1. hexagonal ZnO [P6₃mc], wurtzite, uniaxial compression along [21̄1̄0], all other stress components relaxed: r²SCAN Zn-O bond length (most elongated or least shortened bond) under a compressive strain of 0% 1.973 Å, Zn-O bond length (most elongated or least shortened bond) under a compressive strain of 0.8% 1.971 Å, Zn-O bond length (most elongated or least shortened bond) under a compressive strain of 2% 1.970 Å, Zn-O bond length (most elongated or least shortened bond) under a compressive strain of 4% 1.967 Å, Zn-O bond length (most elongated or least shortened bond) under a compressive strain of 6% 1.965 Å, Zn-O bond length (most elongated or least shortened bond) under a compressive strain of 8% 1.964 Å